[RPBE//rev-vdW-DF2] CH3N(CH)CH3(a) → N(CH3)2(a) + CH(a), NiAl(110), Al/Ni termination (remark: not checked against measurements): energy of reaction with all species adsorbed separately = -0.05 eV
[r2SCAN+rVV10//rev-vdW-DF2] reaction Ti(CH3CH(CH3)O)3(NH3)* → Ti(CH3CH(CH3)O)3(NH2)* + H* on N/Ti-terminated TiN(100) (remark: the same calculation in rev-vdW-DF2 missed its lab check): activation energy (Ea) relative to the adsorbed reactant state = 0.57 eV
[LC-ωPBE-D3(BJ)/SMD//B3LYP-D4] the aqueous cleavage of the Si-C bond of Si(OH)3-C≡CH (a cluster model of a low-k film, as made or after a plasma) by water, 3 further explicit waters, in pure water, an alternative to the lowest path found, associative path (remark: this method missed its lab check): maximum Gibbs energy rise from the reactants or any minimum to a later transition state at 25 °C = 113.8 kJ/mol
[vdW-DF2] Ru(acac)3 adsorbed on W(110), with half a layer of O in threefold hollows (2×1), coverage 0.59 per nm², intact (remark: partly dissociated, with a bond stretched by over 18%): shortest O_ads–W_surf bond distance = 2.20 Å
[r2SCAN+rVV10] atomic H adsorbed on α-quartz SiO2(0001) with 9.7 F per nm², surface coverage 0.70 /nm²: surface preparation energy (distortion to the adsorption geometry) = 0.00 eV, interaction energy (E_int) of the distorted fragments, adsorbate and surface = -0.07 eV, change in nonlocal dispersion energy on adsorption = -0.03 eV, ΔE_ZPE on adsorption = 0.03 eV, highest-frequency harmonic mode of the adsorbate = 210 cm⁻¹
[transition-state theory with Eckart tunneling on PW6B95-D3(BJ)//ωB97X-D3(BJ)] gas-phase protolysis Ir(EtCp)(cod) + HI → Ir(cod)I + EtCpH, EtCpH: 1-ethylcyclopentadiene, cod: 1,5-cyclooctadiene (remark: the same calculation in ωB97M-V missed its lab check on rates): log10 k at 100 °C (high-pressure limit, k in cm³ molecule⁻¹ s⁻¹) = -22.3, log10 k at 200 °C (high-pressure limit, k in cm³ molecule⁻¹ s⁻¹) = -20.5, log10 k at 300 °C (high-pressure limit, k in cm³ molecule⁻¹ s⁻¹) = -19.4, log10 k at 400 °C (high-pressure limit, k in cm³ molecule⁻¹ s⁻¹) = -18.6
[transition-state theory on optB88-vdW//r2SCAN+rVV10] H-terminated Si(100)-(2×1), one H per surface dimer atom, reaction Si-H* + HfCp(OMe)3 → Si-Hf(C5H5)(OMe)2* + MeOH (HfCp(OMe)3 = (cyclopentadienyl)trimethoxohafnium), 1.18 nm² surface unit cell, gas-phase pressure of 10 Pa (remark: r2SCAN+rVV10 missed its lab check on sticking probabilities; with estimated vibrations): lg(r_net / s⁻¹) per site, competing pathways excluded, T = 150 °C = -11.0, lg(r_net / s⁻¹) per site, competing pathways excluded, T = 250 °C = -9.7, lg(r_net / s⁻¹) per site, competing pathways excluded, T = 350 °C = -8.8, lg(r_net / s⁻¹) per site, competing pathways excluded, T = 450 °C = -8.1
[ωB97M-V//ωB97X-D3(BJ)] the gas-phase dissociation TaOCl3 → TaOCl2 + Cl (remark: not checked against measurements): D_0 = 4.83 eV